Calculations on Ca2AuIn3 (Cm) with r²SCAN+SOC yield a volume per atom of 25.4 Å³ per atom.
With HSE12, we obtain for YTiHfIr2 (I-4m2, No. 119) a calculated band-gap energy of 0.00 eV.
Calculations on Ta2O5 (Cmmm, No. 65) (+1.2% shear deformation between [100] and [010]) with HISS+SOC yield a calculated band-gap energy of 4.37 eV. In the lab, unstrained Ta2O5 (phase not stated) shows a band gap of 4.2 eV (300 K).
Calculations on FePtNi (I4mm, No. 107) (biaxially strained by +2.4% in the (110) plane, cell otherwise fixed) with r²SCAN yield a calculated band-gap energy of 0.00 eV.